Task: estimate the PBE result for HfSnO4 (P2/c).
Answer: lattice constant a 5.691 Å, lattice constant b 5.689 Å, lattice constant c 6.025 Å, density 7.007 g/cm³, mean distance to the nearest neighbour 2.069 Å and β of the conventional cell 118.6 °

Task: estimate the PBEsol result for a rhombohedral KO3Br(11-20) slab (No. 160) (film thickness 8.9 Å).
Answer: ionization energy 6.59 eV

Task: estimate the MACE-MPA-0 (machine-learned potential) result for trigonal VNbN2 (No. 156) (remark: doubtful: it relaxed to a cell whose proportions differ from the given one's by over 8%).
Answer: shear modulus (Hill average) 36.66 GPa, Young's modulus (Hill average) 102.9 GPa, elastic constant C11 243.6 GPa, elastic constant C12 178.8 GPa, elastic constant C13 139.9 GPa and elastic constant C33 209.5 GPa

Task: estimate the PBEsol result for a zinc-blende magnesium selenide(110) slab (No. 216) (film thickness 10.5 Å).
Answer: electron affinity 3.53 eV

Task: estimate the LDA result for a C dopant on a N site (site 2 of 6) in monoclinic ordered Hf0.5Zr0.5N (No. 6) (dopant: C, 16.7%).
Answer: density of states within about 0.4 eV of the Fermi level 0.292 states/eV per atom

Q: What does r²SCAN give for a 2D slab of monoclinic ordered WS1.5Se0.5 (No. 8) (3 layers thick) (remark: doubtful)?
A: The electron affinity is 3.63 eV.

Task: estimate the PBE result for CuPt-ordered In0.5Ga0.5P (No. 160).
Answer: volume 23.6 Å³/atom

Task: estimate the PBE result for an orthorhombic MoTiSi4(110) slab (No. 22) (film thickness 8.2 Å).
Answer: work function 4.24 eV